Calculated properties

We ran SCAN on EuGeN2 (P3m1) and found that its atomic volume is 15.6 Å³ per atom.